{"formula": "2H-aluminum nitride", "case": "C_{N}–V_{N}, charge -1, spin 1/2, about Cs symmetry, nucleus: N with 4 Al at 1.86 to 1.91 Å, 1.9 Å from the atom with the most spin, mean of 2 alike", "xc": "DD-PBE0 on HSE06 geometries", "¹⁴N Fermi contact hyperfine constant [MHz]": 14.4, "nitrogen-14 anisotropic hyperfine parameter (A∥ − a)/2 [MHz]": 1.45, "atomic spin population (Voronoi partitioning) [electrons]": 0.035}
{"formula": "beta-Si3N4", "sg": "P63/m", "case": "interstitial H next to interstitial O, charge 0, spin 1/2, about C1 symmetry, nucleus: N with 3 Si at 1.75 to 1.77 Å, 2.16 Å from the atom with the most spin", "xc": "DD-PBE0 on HSE06 geometries", "remark": "this charge is never the stable one", "¹⁴N Fermi contact hyperfine constant [MHz]": 19.7, "nitrogen-14 anisotropic hyperfine parameter (A∥ − a)/2 [MHz]": 17.5, "e²Qq/h (¹⁴N) [MHz]": -0.60, "atomic spin population (Voronoi partitioning) [electrons]": 0.312}
{"formula": "Si2N2O (disilicon dinitride oxide)", "sg": "Cmc21", "case": "V_{N}–V_{Si}, charge 0, spin 1/2, about C1 symmetry, nucleus: N with 2 Si at 1.71 to 1.72 Å, with the most spin", "xc": "PBEsol on HSE06 geometries", "¹⁴N Fermi contact hyperfine constant [MHz]": 18.7, "nitrogen-14 anisotropic hyperfine parameter (A∥ − a)/2 [MHz]": 34.4, "e²Qq/h (¹⁴N) [MHz]": 4.66, "atomic spin population (Voronoi partitioning) [electrons]": 0.754}
{"formula": "wurtzite gallium nitride", "case": "point defect Mn_{Ga}, charge 0, spin 2, about C3v symmetry, nucleus: N with 3 Ga at 1.92 to 1.96 Å and 1 Mn at 2.00 Å, 2.0 Å from the atom with the most spin, mean of 3 alike", "xc": "r2SCAN on HSE06 geometries", "remark": "in a test radical the isotropic part was over 25% off the all-electron value", "¹⁴N Fermi contact hyperfine constant [MHz]": 3.80, "nitrogen-14 anisotropic hyperfine parameter (A∥ − a)/2 [MHz]": -0.74}
{"formula": "zincblende boron nitride", "case": "V_{B}–V_{N}, charge +2, spin 1, about C3v symmetry, nucleus: N with 3 B at 1.52 to 1.53 Å, with the most spin, mean of 3 alike", "xc": "r2SCAN on HSE06 geometries", "remark": "in a test radical the isotropic part was over 25% off the all-electron value", "¹⁴N Fermi contact hyperfine constant [MHz]": 31.6, "nitrogen-14 anisotropic hyperfine parameter (A∥ − a)/2 [MHz]": 14.2}